Computed values

We ran r2SCAN+U on Ac2 Cd1 Mn1 O6 (No. 12) and found that its electron effective mass is 1.00 m_e.
We ran r²SCAN on H2 Na3 O6 Os1 (No. 11) and found that its electron effective mass is 12.00 m_e.
We ran r2SCAN+rVV10 on C<sub>4</sub>H<sub>8</sub>N<sub>10</sub>O<sub>4</sub> (No. 14) and found that its electron effective mass is 6.00 m_e.
When lanthanum borogermanate stillwellite (No. 144) is calculated with r²SCAN, the electron effective mass is 0.68 m_e.
We ran r²SCAN on Na2NbO2(AsO4) (C2/c) and found that its electron effective mass is 2.60 m_e.
When C<sub>17</sub>H<sub>14</sub>O<sub>3</sub>S (No. 2) is calculated with r2SCAN+rVV10, the electron effective mass is 13.00 m_e.
When barium orthogermanate (No. 14) is calculated with r²SCAN, the electron effective mass is 0.42 m_e.
When yttrium sulphate (No. 15) is calculated with r²SCAN, the electron effective mass is 6.10 m_e.
We ran r2SCAN+U on F6 Ni1 Zn1 (No. 148) and found that its electron effective mass is 4.10 m_e.
We ran r2SCAN+rVV10 on Co1 S4 Ta1 (No. 31) and found that its electron effective mass is 1.10 m_e.
When Cs3 O14 V5 (No. 157) is calculated with r²SCAN, the electron effective mass is 2.20 m_e.
When Ge1 Li2 O1 S3 Yb1 (No. 8) is calculated with r²SCAN, the electron effective mass is 0.79 m_e.
When Br1 Ge1 I1 (No. 156) is calculated with r2SCAN+rVV10, the electron effective mass is 0.39 m_e.
When Am1 Br2 F1 (No. 8) is calculated with r2SCAN+rVV10, the electron effective mass is 17.00 m_e.
When As1 Ba1 O6 Sb1 (No. 149) is calculated with r²SCAN, the electron effective mass is 0.46 m_e.
We ran r²SCAN on ordered Mg<sub>0.25</sub>Zn<sub>0.75</sub>S (No. 6) and found that its electron effective mass is 0.22 m_e.
We ran r²SCAN on yttrium chromate(VI) (No. 2) and found that its electron effective mass is 5.20 m_e.
We ran r2SCAN+U+rVV10 on Br6 Ca1 Cr1 K1 (No. 163) and found that its electron effective mass is 22.00 m_e.
We ran r2SCAN+U on Ni1 O24 P6 Ti4 (No. 148) and found that its electron effective mass is 23.00 m_e.
When Ba2 Cr1 O6 Pd1 (No. 164) is calculated with r²SCAN, the electron effective mass is 2.10 m_e.
When F4 Mg1 O8 V4 (No. 1) is calculated with r2SCAN+U, the electron effective mass is 3.20 m_e.
We ran r2SCAN+U on Ba2 Cr1 Mo1 O6 (No. 139) and found that its electron effective mass is 3.10 m_e.
When Br12 Ge5 Sr1 (No. 12) is calculated with r2SCAN+rVV10, the electron effective mass is 0.49 m_e.
When F3 O1 Sb1 (No. 14) is calculated with r2SCAN+rVV10, the electron effective mass is 0.64 m_e.